Calculated properties

| formula | symmetry | case | theory | result |
|---|---|---|---|---|
| AlN | - | Sc_Al-N_i pair, charge 0, spin 1/2, about Cs symmetry, nucleus: Al with 4 N at 1.87 to 1.90 Å, 4.57 Å from the atom with the most spin, mean of 2 alike | HSE | quadrupole coupling eQVzz/h of ²⁷Al -2.23 MHz; field-gradient asymmetry η 0.81; net spin on the atom (in its Voronoi cell) 0.002 electrons; net p spin on the atom (in its PAW sphere) 0.001 electrons |
| alpha-Al2O3 | R-3c | Sc on Al's site, charge +1, spin 1/2, about C1 symmetry, nucleus: Al with 6 O at 1.82 to 1.99 Å, 1.86 Å from the atom with the most spin | PBEsol on HSE06 geometries | quadrupole coupling eQVzz/h of ²⁷Al -3.16 MHz; net spin on the atom (in its Voronoi cell) -0.004 electrons |